Calculations on rock-salt SrO with 8 Ba for Sr in 16 formula units (one quasi-random cell, stress-free, space group P1, pseudocubic axes a ≤ b ≤ c) with PBEsol on r²SCAN+rVV10 geometries (remark: not checked against measurements) yield a mean Z*_aa(O) of -2.61 e, a mean O BEC along b of -2.61 e and a mean cc component of the Born effective charge tensor of O of -2.61 e.
Calculations on anatase-type TiO2 containing 1 interstitial Li and 1 Ti-site In for every 16 formula units (zero-stress geometry in Pm, lowest-energy atomic arrangement found, directions of the perfect anatase cell, taking a ≤ b) with PBEsol on r²SCAN+rVV10 geometries (remark: not checked against measurements; functionals give different space groups) yield a mean Z*_aa(O) of -3.16 e, a mean O BEC along b of -3.14 e, a mean cc component of the Born effective charge tensor of O of -2.78 e, a mean Z*_aa(Li) of 0.95 e, a mean Li BEC along b of 0.92 e and a mean cc component of the Born effective charge tensor of Li of 0.97 e.
With PBEsol on r²SCAN+rVV10 geometries, we obtain for anatase-type TiO2 containing 2 interstitial H and 1 Ti-site Zn for every 16 formula units (lowest in energy of the arrangements tried, cell shape and volume relaxed, space group P1, parent anatase cell axes with a ≤ b) (remark: not checked against measurements) a mean Z*_aa(O) of -3.10 e, a mean O BEC along b of -3.12 e, a mean cc component of the Born effective charge tensor of O of -2.67 e, a mean Z*_aa(H) of 0.57 e, a mean H BEC along b of 0.75 e and a mean cc component of the Born effective charge tensor of H of 0.43 e.